First-principles data

## CsCl-type HfOs
DFT (PBEsol) results
N(E) within ~0.2 eV of E<sub>F</sub>: 0.144 states/eV per atom
G<sub>H</sub>: 126.8 GPa
Hill Young's modulus E<sub>H</sub>: 324.6 GPa
elastic stiffness c11: 444.3 GPa
elastic stiffness c12: 146.2 GPa
elastic stiffness c44: 113.8 GPa

## PtZrSSe<sub>3</sub>, isolated sheet, -1.5% equibiaxial in-plane strain
DFT (PBEsol) results
remark: doubtful
ionization potential: 5.23 eV

## TiSiC<sub>2</sub> (P6<sub>3</sub>mc, no. 186), (0001) plane strained biaxially by -1.5%
hybrid DFT (HSE06) results
calculated electronic band gap: 1.67 eV

## PbRuO<sub>3</sub>Se (Amm2, no. 38)
DFT (PBE) results
remark: doubtful: it includes the strain energy of another functional's geometry
ΔH<sub>f</sub>: -0.56 eV atom⁻¹